[r2SCAN] CaC2 (R-3m): magnetic moment = 0.00 μB per atom
[HSE06] Sm3Fe4ThO12 (Pm) (remark: 4f moments left out): magnetic moment = 0.03 μB per atom
[r2SCAN] SrI2 (Pnma): magnetic moment = 0.00 μB per atom
[r2SCAN] CsPrHgSe3 (Cmcm) (remark: 4f moments left out): magnetic moment = 0.00 μB per atom
[r2SCAN+rVV10] BaZn2Ge2 (I4/mmm): magnetic moment = 0.00 μB per atom
[r2SCAN] 10H-SiC (P3m1): magnetic moment = 0.00 μB per atom
[r2SCAN+U] CuFeF6 (P42/n): magnetic moment = 0.38 μB per atom
[r2SCAN] CsFeGeO4 (P6_3): magnetic moment = 0.00 μB per atom
[r2SCAN+rVV10] Re2Se3S (P-1): magnetic moment = 0.00 μB per atom
[PBE] MgMn3Co3P4 (P-6m2): magnetic moment = 0.00 μB per atom
[r2SCAN+rVV10] RbAuBr2 (I4/mcm): magnetic moment = 0.00 μB per atom
[r2SCAN+D4] (C4H8O2)(C2I4) (P-1): magnetic moment = 0.00 μB per atom
[r2SCAN+U+rVV10] Co10Ge3O16 (R-3m): magnetic moment = 0.41 μB per atom
[r2SCAN+rVV10] monoclinic GeP: magnetic moment = 0.00 μB per atom
[r2SCAN] KFeCoAs2 (P4/nmm): magnetic moment = 0.00 μB per atom
[r2SCAN] Nb7Si2O11 (P-3m1): magnetic moment = 0.00 μB per atom
[r2SCAN] Li3NiH6 (Fm-3m): magnetic moment = 0.09 μB per atom
[r2SCAN] WBO4 (I41/amd): magnetic moment = 0.00 μB per atom
[r2SCAN] La2Pt2Sb (Immm): magnetic moment = 0.00 μB per atom
[r2SCAN] PbHgO3 (R3c): magnetic moment = 0.00 μB per atom
[r2SCAN] SrZn2P2 (I4/mmm): magnetic moment = 0.00 μB per atom
[r2SCAN] CoRh2Zn (Fm-3m): magnetic moment = 0.96 μB per atom
[r2SCAN] Li2AgTl (F-43m): magnetic moment = 0.00 μB per atom
[r2SCAN] CuIrTeSe3 (P2_1): magnetic moment = 0.00 μB per atom
[r2SCAN] Ti2VC3 (I4/mmm): magnetic moment = 0.00 μB per atom
[BEEF-vdW] EuBrF (P4/nmm) (remark: the magnetic order is undecided): magnetic moment = 2.33 μB per atom
[r2SCAN] Rb2GaAlH4 (Pmma): magnetic moment = 0.00 μB per atom
[rev-vdW-DF2] C2N2S2 (C2): magnetic moment = 0.00 μB per atom
[r2SCAN] SrPt (Pm-3m): magnetic moment = 0.00 μB per atom
[r2SCAN+U+rVV10] CrRuBr6 (R3): magnetic moment = 0.00 μB per atom
[PBE] LaMgIO6 (P-31c): magnetic moment = 0.00 μB per atom
[HSE06+D3] Lu2Bi2O5Se (I-4m2): magnetic moment = 0.00 μB per atom